Q: What does rev-vdW-DF2 give for O$_2$ occupying one S site in an unsupported 1T-phase HfS$_2$ monolayer (remark: such values missed their lab check)?
A: The (2−/0) transition level above the valence band is 0.90 eV, the (2−/0) transition level below the conduction band is 0.33 eV and the absolute (0/-2) transition level (vacuum level = 0) is -5.62 eV.